r2SCAN predicts that In3GaTe4 in I-42m (remark: without LO-TO splitting) has a highest phonon wavenumber at q = 0 (without LO–TO splitting) of 205 cm-1.
PBEsol predicts that CoRhAs in P-62m (under 2 GPa pressure) has a volume change of -0.954 %.
r2SCAN gives GeSi2O6 in C222 a unit cell dimension a of 5.118 Å, a lattice parameter b of 9.016 Å, a c lattice constant of 5.650 Å, a calculated density of 2.864 g cm⁻³, a nearest-neighbor distance averaged over all atoms of 1.622 Å and a d_min(O–first shell) of 1.606 Å.
optB88-vdW gives TiMoSi2 in Pmc21 (+1.5% biaxial strain in the (100) plane) a near-Fermi-level density of states (DOS, window half-width ≈ 0.2 eV) of 0.839 states/eV per atom.
LDA gives SnSi2O6 in C2 an atomic volume of 13.4 Å^3/atom.
PBE+U gives Cs3NiF5 in P4/mbm an atomic volume of 23.7 Å^3/atom.
PBEsol predicts that SnSi3 in P-4m2 (+1% equibiaxial strain in (110)) (remark: without LO-TO splitting) has a highest phonon wavenumber at q = 0 (without LO–TO splitting) of 448 cm-1.
SevenNet-0 (machine-learned potential) predicts that CoPt2NiV4 in Pm has a ΔHf of -0.33 eV/atom.
SevenNet-l3i5 (machine-learned potential) gives chalcopyrite MgSiP2 in I-42d a lowest zone-center optical phonon frequency (negative if imaginary) of 120.7 cm-1.
PBE+D3(BJ) predicts that ZnPb3O4 in P4mm ([100] axis strained uniaxially by +1%) has an atomic volume of 18.4 Å^3/atom.
rSCAN gives a two-dimensional (2D) nanosheet of Ge3S2Te3Se (remark: doubtful) a work function φ of 5.27 eV.
MACE-MPA-0 (machine-learned potential) gives RhCo11 in Pmm2 a ΔHf of 0.02 eV/atom.
revPBE predicts that CoNiGeSi in Pmn21 has a near-Fermi-level density of states (DOS, window half-width ≈ 0.2 eV) of 0.412 states/eV per atom.
PBE+D3(BJ) predicts that ReMoS2Se2 in P3m1 has a near-Fermi-level density of states (DOS, window half-width ≈ 0.2 eV) of 0.491 states/eV per atom.
PBE+U predicts that SrPbTi2O6 in Pmm2 (under 8 GPa pressure) has a theoretical lowest direct bandgap of 2.721 eV.
PBEsol gives PdNiSi2 in Pmc21 ([001] axis strained uniaxially by +2%) an atomic volume of 13.2 Å^3/atom.
LDA predicts that WO3 in Pm-3m (+2% uniaxial strain along [001]) has a theoretical lowest direct bandgap of 1.455 eV. Experimentally, unstrained WO3 (P21/c) has a smallest direct gap of 3.5 eV (direct optical gap, photoelectrochemical).
PBE gives CrFePd2P2 in P-62m a magnetic moment of 0.85 Bohr magnetons per atom.
r²SCAN0 predicts that ScGe2SbTe5 in P3m1 has a theoretical lowest direct bandgap of 1.230 eV.
revPBE predicts that Zr2HfN3 in P-3m1 has a near-Fermi-level density of states (DOS, window half-width ≈ 0.2 eV) of 0.302 states/eV per atom.
PBEsol gives Ca2HfPbO6 in P4/mmm (fixed Ca2TiPbO6 cell) a CBM effective mass of 0.26 m_e.
PBE+U gives GdPt2Al3 in P6/mmm a unit cell dimension a of 9.438 Å and a c lattice constant of 4.223 Å.
r2SCAN predicts that Mg5ZnS6 in Cmmm has a directional harmonic mean hole mass ⟨1/mh*⟩⁻¹ of 0.569 m_e.
SevenNet-0 (machine-learned potential) gives TiRu2Al in P4/mmm ([001] axis strained uniaxially by +3%) an E_strained − E_unstrained of 5.222 meV/atom and a uniaxial stress σ (positive in tension) of 4.040 GPa.
PBE gives beta-Si3N4 (-1.6% equibiaxial strain in (0001)) (remark: doubtful: it includes the strain energy of another functional's geometry) an E_strained − E_unstrained of 24.13 meV/atom.
PBE+D3(BJ) predicts that Mg2BiCl in R3m has an elastic stiffness constant C11 of 63.27 GPa, an elastic stiffness constant C12 of 37.12 GPa, an elastic stiffness constant C13 of 19.15 GPa, an elastic stiffness constant C33 of 31.30 GPa and an elastic stiffness constant C44 of 16.21 GPa.
PBEsol predicts that CsSrCl3 in Cm (+1.5% uniaxial strain along [100]) (remark: doubtful) has a d_min(Cs–first shell) of 3.643 Å and a longest Cs bond length in the first coordination shell of 4.373 Å.
PBE predicts that SiSn in Pm-3m has a mean magnitude of the group velocity on the Fermi surface of 13.70 10⁵ m/s.
PET-OMat-S (machine-learned potential) predicts that YScSi2O7 in C2 (+0.75% equibiaxial strain in (001)) has an E_strained − E_unstrained of 0.886 meV/atom and a mean in-plane normal stress in the tension-positive convention of 1.537 GPa.
vdW-DF-cx gives HfMoTi2O8 in Pmmm (remark: doubtful: it includes the strain energy of another functional's geometry) a ΔHf of -3.02 eV/atom.
PBEsol predicts that diamond (C) has a theoretical lowest direct bandgap of 5.571 eV. Measurements on it find a smallest direct gap of 7.02 eV (diamond, single crystal, 295 K, reflectance).
SevenNet-l3i5 (machine-learned potential) gives Sr2ZrSnO6 in Pmm2 (remark: without LO-TO splitting) a highest phonon wavenumber at q = 0 (without LO–TO splitting) of 742 cm-1.